Mn₇FeNi₈ (Fmmm), uniaxially strained by +1% along [100] | PET-OMat-S (machine-learned potential) (remark: doubtful) | volume: 12.3 Å³ per atom
AgAl₃ (P6̄m2) | WC | volume: 16.4 Å³ per atom
In₂Te₂S, isolated sheet | PBE+rVV10L | work function: 5.25 eV
Al₄Sb₃Bi (P4̄m2) | PBE+D4 | hole mass (harmonic mean over directions): 0.144 m_e | shear modulus (Hill average): 29.11 GPa | Young's modulus (Hill average): 73.45 GPa | elastic constant C11: 95.98 GPa | elastic constant C12: 20.65 GPa
beta-cristobalite-type GeO2 (I-42d) | r2SCAN+D3(BJ)-ATM (remark: without LO-TO splitting) | top optical phonon: 934 cm⁻¹ [experiment: GeO2 (rutile, P42/mnm): highest zone-centre phonon = 870 cm⁻¹ (B2g Raman)]
Nowotny–Juza LiZnN | PW91 | lowest optical phonon at the zone centre (negative if imaginary): 319.6 cm⁻¹
VSn₂S₃Se₃ (P3m1) | HSE | largest spin moment on one atom: 1.431 μB
NaLaScNbO₆ (C2/m), uniaxially strained by +3% along [100] | r²SCAN | energy relative to the unstrained cell: 7.718 meV/atom | uniaxial stress, positive in tension: 6.395 GPa
ScGaAl₂N₄ (Cm) | PW91 | hole mass (harmonic mean over directions): 2.206 m_e
VWO₅ (I4mm), P = 6 GPa | GGA-PBE | volume: 16.2 Å³ per atom
MgZnSc4O8 (F-43m) | GGA-PBE | density: 3.850 g/cm³ | mean distance to the nearest neighbour: 2.069 Å | lattice constant a: 8.818 Å | mean distance from the Sc site to its 6 nearest neighbours: 2.128 Å
Ta₂O₅ (Cmmm), biaxially strained by +2% in the (100) plane | PET-OMat-S+D3(BJ) (machine-learned potential) | energy relative to the unstrained cell: 15.93 meV/atom | mean in-plane stress, positive in tension: 8.818 GPa